interstitial C near the SiO$_{2}$/4H-SiC interfaces on both polar faces (model 3), 5.0 Å into amorphous SiO$_{2}$ from interface 2 (C face, (000$\bar{1}$), of 4H-SiC), bonded to 1 O + 1 Si at charge +2 and to 1 O + 2 Si at charge -2 by HISS (remark: one site in one model; includes a wider rearrangement of the stack; the defect moves or rebonds away from this site; the same calculation in HSE06 missed its lab check) => defect effective U parameter centered on charge state -1 1.16 eV
interstitial O near the interface of Al2O3 on Al0.25Ga0.75N(0001), 0.9 Å into the amorphous Al2O3 from interface 1, the Ga face, (0001), of Al0.25Ga0.75N against Al2O3, bonded to 3 Al at charge +1, bonded to 3 Al at charge -2 by HISS (remark: one site in one model; the defect moves or rebonds away from this site; the same calculation in HSE06 missed its lab check) => defect effective U parameter centered on charge state -1 -0.89 eV